Simulation summary

the RPA on formation and cohesion (on r²SCAN's orbitals) run on In3Pd2Hf3 [No. 189] (remark: from fcc In) finished: compound formation energy from RPA total energies = -0.47 eV atom⁻¹
the RPA on formation and cohesion (on r²SCAN's orbitals) run on MnFe2Co3 [P4/mmm] (remark: from α-Mn and ferromagnetic hcp Co) finished: compound formation energy from RPA total energies = -0.09 eV atom⁻¹
the RPA on formation and cohesion (on r²SCAN's orbitals) run on Hg6BaNa [No. 187] finished: compound formation energy from RPA total energies = -0.36 eV atom⁻¹, cohesive energy E_coh from ACFDT-RPA = 1.01 eV atom⁻¹